First-principles data

With hybrid DFT (HSE06), we obtain for C<sub>i</sub> in zinc-blende SiGe (space group F-43m, no. 216) (an ordered alloy, charge -1, spin 1/2, about Cs symmetry, nucleus: Ge with 1 C at 1.88 Å and 2 Si at 2.32 Å, with the most spin) (remark: the isotropic part lacks core polarization) a smallest-magnitude principal value of the ⁷³Ge hyperfine tensor of -29.0 MHz, an intermediate-magnitude principal value of the ⁷³Ge hyperfine tensor of -29.4 MHz and a largest-magnitude principal value of the ⁷³Ge hyperfine tensor of -94.2 MHz.

Calculations on the band of the antisymmetric C-H stretch of CH3 bonded to Si (4 modes per cell) at the reacting site after the step N-H* + SiMe3(NMe2) → N-SiMe2(NMe2)* + CH4 on β-phase Si<sub>3</sub>N<sub>4</sub> (0001) surface with areal densities of 6.0 NH<sub>2</sub>/nm² and 6.0 NH/nm² (supercell cross-section 1.5 nm²) with r2SCAN+rVV10 (remark: not checked against measurements; the product may have lower forms) yield an IR band intensity per simulation cell (electric field along the surface normal) of 20 km/mol.